Simulation summary

extrinsic stacking fault on (1 1 1) with displacement vector 1/6[1 1 -2] on each of two planes in fcc Ir
functional: PBEsol
remark: not checked against measurements
stacking fault energy: 0.366 J/m²

superlattice extrinsic stacking fault on (1 1 1) with displacement vector 1/3[-1 -1 2] on each of two planes in L12 Al3Sc
functional: r²SCAN
remark: not checked against measurements
stacking fault energy: 0.139 J/m²